Q: What does HSE06-D3(BJ)//r2SCAN+rVV10 give for the etch step (*Si)GeH(OH)2 + HF(g) + H2O(g) → *SiH + GeHF(OH)2(g) + H2O(g) (HF breaking the last Ge-Si back bond, with H2O as the proton's relay) on H/Si(111) at a coverage of one H on every top-layer Si atom (1.15 nm² surface cell) (remark: r2SCAN+rVV10 missed its lab check on barriers)?
A: The reaction barrier measured from the adsorbed initial state is 2.05 eV, the transition-state energy relative to the separated reactants is 0.96 eV, the E(TS) − E(adsorbed products) is 1.71 eV and the largest forward energy span between any two states of the reaction profile, including desorption is 2.05 eV.